510 °C-grown SnSe + 35% SnS alloy (anion share 1, Na dopant at 10^19.86 atoms/cm³); HSE (33% exact exchange) defect energies in mass action; log10 of the p-type carrier density in 1/cm³: 19.86; decimal logarithm of the compensation charge density in cm⁻³: 16.45; log10 of the solubility limit in cm⁻³: 19.70; supersaturation of the dopant: 0.0567 eV
InP doped to 10^19.25 cm⁻³ with magnesium and grown at 1000 °C with the anion chemical potential a fraction 0.65 of the way from the anion-poor to the anion-rich limit; HSE (33% exact exchange) defect energies in mass action; log10 of the p-type carrier density in 1/cm³: 18.44; log10 of the solubility limit in cm⁻³: 19.80; supersaturation of the dopant: -0.0978 eV
ZnTe grown at 1000 °C and anion share 0.2 with P and S doping concentrations of 10^19.8 and 10^17.5 cm⁻³; VASP (PBEsol); log10 of the p-type carrier density in 1/cm³: 19.80; decimal logarithm of the compensation charge density in cm⁻³: 15.43; log10 of the solubility limit in cm⁻³: 20.35; supersaturation of the dopant: -0.315 eV
BAs doped to 10^19.2 cm⁻³ with beryllium and grown at 900 °C with the anion chemical potential a fraction 1 of the way from the anion-poor to the anion-rich limit; VASP (PBEsol with hybrid band edges); log10 of the p-type carrier density in 1/cm³: 19.20; thermal ionisation energy of the acceptor: 0.0474 eV; log10 of the solubility limit in cm⁻³: 19.22; supersaturation of the dopant: -0.0101 eV
Al-doped 4H-SiC (10^18.3 cm⁻³) grown at 1800 °C with an anion share of 1; HSE06 defect energies in mass action; log10 of the p-type carrier density in 1/cm³: 17.26; decimal logarithm of the compensation charge density in cm⁻³: 12.8; supersaturation of the dopant: -1.15 eV
SnS, doped with 10^18.9 cm⁻³ K, grown at 500 °C with anion share 1; HSE (33% exact exchange) defect energies in mass action; log10 of the p-type carrier density in 1/cm³: 19.22; decimal logarithm of the compensation charge density in cm⁻³: 14.39; supersaturation of the dopant: 0.0883 eV
GaSe doped to 10^17.5 cm⁻³ with cadmium and grown at 700 °C with the anion chemical potential a fraction 1 of the way from the anion-poor to the anion-rich limit; our DFT code (r2SCAN); log10 of the p-type carrier density in 1/cm³: 17.11; thermal ionisation energy of the acceptor: 0.124 eV; decimal logarithm of the compensation charge density in cm⁻³: 12.76; supersaturation of the dopant: 0.0821 eV
450 °C-annealed GaSb with a GaAs content of 20% and zinc doping of 10^19.18 cm⁻³ (growth conditions: 550 °C, anion share 0.5, 10^−1 bar hydrogen); VASP (PBEsol); log10 of the p-type carrier density in 1/cm³: 19.20; decimal logarithm of the compensation charge density in cm⁻³: 12.6; supersaturation of the dopant: -0.615 eV